crystal & space group & system & functional & remark & result \\
\hline
orthorhombic Sn$_{2}$BaTe$_{3}$ & Pmc2$_{1}$ & - & GGA-PBEsol & - & θ$_{D}$^el 170.6 K \\
TaPd5 & P2/m & - & r2SCAN meta-GGA & - & average volume per atom 15.2 Å³/atom \\
tetragonal Ni$_{5}$SbGe$_{2}$S$_{8}$ & I$\bar{4}$m2 & long dopant–dopant distance & HSE06 hybrid DFT & - & density of states within about 0.4 eV of the Fermi energy 0.509 states/eV per atom \\
trigonal Na$_{2}$K$_{3}$RbAs$_{2}$ (11$\bar{2}$0) surface & P3m1 & 5.3 Å thick film & r2SCAN+rVV10 & - & electron affinity χ 1.97 eV \\
trigonal ordered CdS$_{0.875}$Se$_{0.125}$ & P3m1 & neutral missing sulfur atom (VS) (site 5 of 7), relative to the pure elements, supercell of 48 atoms & PBEsol+D3(BJ) & doubtful: it includes the strain energy of another functional's geometry & E$_{f}$ 4.00 eV \\
orthorhombic In$_{3}$P$_{2}$Sb (110) surface & Cmc2$_{1}$ & 8.4 Å thick film & HSE06 hybrid DFT & - & calculated minimum direct band gap 1.903 eV \\
rhombohedral Zr$_{2}$Mg$_{3}$ & R$\bar{3}$m & - & HSE06 hybrid DFT & - & density of states within about 0.2 eV of the Fermi energy 0.437 states/eV per atom \\
Ag5Cu2 & C2/m & - & r2SCAN meta-GGA & - & lattice constant a 9.577 angstrom; unit-cell parameter b 2.880 angstrom; cell length c 7.944 angstrom \\
A15 AlMo$_{3}$ & Pm$\bar{3}$n & bismuth-for-molybdenum substitution (BiMo), with 4.17% bismuth & r2SCAN meta-GGA & - & density of states within about 0.4 eV of the Fermi energy 0.516 states/eV per atom \\
cubic Cr$_{3}$Ge & Pm$\bar{3}$n & aluminum-for-germanium substitution (AlGe), substituted fraction x = 1/8 & r2SCAN+rVV10+SOC & - & density of states within about 0.4 eV of the Fermi energy 0.694 states/eV per atom \\
PdIrTe3 & Cmc21 & (010) surface, 10.4 Å film & GGA-PBEsol & - & surface energy per unit area 0.69 J m-2 \\
tetragonal Al$_{3}$Co$_{2}$ & I4/mmm & copper-for-cobalt substitution (CuCo), substituted fraction x = 1/10 & r2SCAN meta-GGA & - & lattice constant a 2.944 angstrom; cell length c 14.27 angstrom; average nearest-neighbor distance at the 8-coordinate dopant site 2.538 angstrom; per-atom volume change ΔV/V$_{0}$ 1.538 % \\
monoclinic ordered In$_{0.5}$Ga$_{0.5}$S & Cm & - & PET-OMat-S+D3(BJ) (machine-learned potential) & doubtful: it relaxed to a cell whose proportions differ from the given one's by over 8% & G$_{VRH}$ 19.64 GPa; polycrystalline Young's modulus (Hill) 48.74 GPa; Voigt-Reuss-Hill Poisson ratio ν$_{VRH}$ 0.241 \\
tetragonal InFe$_{2}$Ti & P4/mmm & - & GGA-PBEsol & - & average volume per atom 13.5 Å³/atom \\
trigonal Pt$_{3}$SnS$_{4}$Se$_{4}$ & P$\bar{3}$m1 & chlorine-for-sulfur substitution (ClS) (site 1 of 2), substituted fraction x = 1/16 & rVV10 & - & energy of substitution 0.47 eV \\
tetragonal PdCo$_{3}$Fe$_{4}$ (100) surface & I4/mmm & 9.6 Å thick film & HSE06 hybrid DFT & - & density of states within about 0.2 eV of the Fermi energy 0.251 states/eV per atom; spin polarisation in the vicinity of the Fermi level 9.26 %; largest local spin magnetic moment μ$_{spin}$ 3.415 μ_B \\